| Formula | Symmetry | Case | Theory | Electron affinity [eV] |
|---|---|---|---|---|
| potassium strontium hexanitrocuprate(II) (K$_2$SrCu(NO$_2$)$_6$) | Fmmm | (100)-oriented surface, a half-occupied layer of K$_2$O$_4$ termination above N, from the bulk band edges | DFT (r2SCAN) | 4.12 |
| (10$\bar{1}$0)-oriented 6H-perovskite Ba$_3$MgRu$_2$O$_9$ surface | - | a half-occupied layer of Ba$_2$Mg$_2$ termination above O, from the bulk band edges | DFT (r2SCAN) | 2.31 |
| yttrium orthoborate (YBO$_3$) | Cmcm | (100)-oriented surface, YBO$_3$ termination above O, from the bulk band edges | hybrid DFT (HSE06) | 0.16 |
| (010)-oriented Co1 O14 S2 Te2 Y2 surface | P$\bar{1}$ | O termination above O and OTe, from the bulk band edges | hybrid DFT (HSE06) | 2.72 |
| strontium magnesium tantalate (Sr$_3$MgTa$_2$O$_9$) | P$\bar{3}$m1 | (0001)-oriented surface, a half-occupied layer of Mg termination above SrO$_3$, from the bulk band edges | hybrid DFT (HSE06) | 0.12 |
| (001)-oriented Ga1 In1 Se3 Te1 Zn1 surface | P1 | a half-occupied layer of Ga termination above Te, from the bulk band edges | r2SCAN+rVV10 | 4.04 |
| (101)-oriented Ba1 O3 Pd2 surface | I4$_1$/amd | a half-occupied layer of Pd termination above BaO, from the bulk band edges | DFT (r2SCAN) | 2.05 |
| Ru2TiSi | Fm-3m | (111) surface, ending in Ti over Ru, from the bulk band edges | hybrid DFT (HSE06) | 2.11 |
| Al2SbP | I-42d | (110) surface, ending in Al over SbP, from the bulk band edges | hybrid DFT (HSE06) | 3.79 |
| ZrP2S6 | P42/m | (100) surface, ending in P over 2 S, from the bulk band edges | DFT (r2SCAN) | 4.41 |
| (001)-oriented As1 Bi3 Se3 surface | P2$_1$/m | Se termination above BiAs, from the bulk band edges | r2SCAN+rVV10 | 4.26 |
| tetragonal CsAuI3 perovskite | I4/mmm | (112) surface, ending in I over I and Cs2Au2I2, from the bulk band edges | hybrid DFT (HSE06) | 5.40 |
| (001)-oriented O8 P2 Sr1 Zr1 surface | P$\bar{1}$ | 2 O termination above P, from the bulk band edges | DFT (r2SCAN) | 3.50 |
| Gd3(BO3)S3 | P-1 | (001) surface, ending in S over S and Gd, from the bulk band edges | DFT (r2SCAN) | 4.74 |
| (010)-oriented monoclinic aluminum orthoniobate surface | - | AlNbO$_4$ termination above AlNbO$_4$, from the bulk band edges | DFT (r2SCAN) | 4.94 |
| hafnium(IV) selenide (HfSe$_2$) | R$\bar{3}$m | (0001)-oriented surface, Se termination above Hf, from the bulk band edges | r2SCAN+rVV10 | 5.18 |
| (110)-oriented pyrite-type zinc diselenide surface | - | Se termination above Zn (out of Zn$_2$Se$_2$) and Se, from the bulk band edges | DFT (r2SCAN) | 4.22 |
| (110)-oriented Ag3 Ge3 P6 Sn2 surface | I$\bar{4}$3m | 2 Ag termination above Ge$_2$P$_3$, from the bulk band edges | hybrid DFT (HSE06) | 4.25 |
| MgTa2O6 | P42/mnm | (100) surface, ending in 3 O over MgTa2, from the bulk band edges | hybrid DFT (HSE06) | 4.62 |
| C12H12Br2N2Zn | P-1 | (01-2) surface, ending in Br over H, from the bulk band edges | r2SCAN+rVV10 | 2.91 |
| (110)-oriented Ca2 F1 Sb1 surface | Cmce | Sb termination above Ca, from the bulk band edges | hybrid DFT (HSE06) | 2.08 |
| (110)-oriented Ag1 As1 O5 Ti1 surface | C2/c | O termination above AgOAs, from the bulk band edges | DFT (r2SCAN) | 4.94 |
| (100)-oriented C1 Ca5 O11 Si2 surface | P2$_1$/c | 2 O termination above Ca, from the bulk band edges | hybrid DFT (HSE06) | 1.81 |
| (110)-oriented Ag1 Cr4 In1 Se8 surface | F$\bar{4}$3m | a half-occupied layer of Se termination above AgInCr$_2$Se$_4$, from the bulk band edges | DFT (r2SCAN) | 5.55 |